| Compound | Case | Functional | Remark | Result |
|---|---|---|---|---|
| α-cristobalite SiO2(101) surface with 4.9 single silanol groups per nm² | N atom (in C7H13N2Zr; bonded to 2 C and Zr) of the adsorbed product of the step O-Zr(C5H5)(NMe2)2* + NH3 → O-Zr(C5H5)(NH2)(NMe2)* + HNMe2 (earlier: ZrCp(NMe2)3 binds at O-H and loses NMe2 as HNMe2), surface coverage 0.61 nm⁻² | PBEsol ΔSCF on r2SCAN+rVV10 geometries | not checked against measurements; the product may have lower forms | N 1s core-level binding-energy shift relative to N bonded to 2 C and Zr in gaseous ZrCp(NMe2)3, averaged over 3 such atoms 0.65 eV |
| hydroxylated m-HfO2(-111) slab with 2.3 singly coordinated and 2.3 bridge-bonded OH groups per nm² of surface | N atom (bonded to 2 C and Hf, and to Hf of the surface; one of 2 alike) of intact adsorbed Hf(NEtMe)4, surface coverage 0.76 nm⁻² | r2SCAN ΔSCF on r2SCAN+rVV10 geometries | not checked against measurements | ΔBE(N 1s) relative to N bonded to 2 C and 1 Hf in Hf(NEtMe)4(g) -0.15 eV |